DFT results

Task: estimate the SCAN result for ordered Sc0.25Ga0.5Al0.25N [P3m1] (-1.5% equibiaxial strain in (0001)).
Answer: calculated band-gap energy 2.92 eV

Q: What does rev-vdW-DF2 give for alpha-WCl6 (under an applied pressure of 2 GPa)?
A: The calculated band-gap energy is 1.42 eV.